Computed values

CH3N(C)CHCH(O)N(CH3)CH3(a) → CH3N(C)CHCH(O)N(CH2)CH3(a) + H(a) on the Co(0001) facet
functional: rev-vdW-DF2
dTS(C-H), breaking bond: 1.54 angstrom
magnitude of the TS imaginary frequency with the slab atoms held fixed: 998 cm^-1
net QTAIM charge on the adsorbate in the transition state: -1.29 e
ΔZPE‡ (forward): -0.18 eV

the reaction CH3CH2I* → CH2CH2I* + H* on Ir(111) precovered with 7.8 Cl per nm², 1.03 nm² cell
functional: rev-vdW-DF2
remark: the barrier may be too high, as the path starts above the reactants' lowest state; the layer rearranges into a higher form than its reference, and a lower one may exist; the search may have missed a lower arrangement of the layer
dTS(C-H), breaking bond: 1.67 angstrom
magnitude of the TS imaginary frequency with the slab atoms held fixed: 617 cm^-1
net QTAIM charge on the adsorbate in the transition state: 0.16 e
ΔZPE‡ (forward): -0.12 eV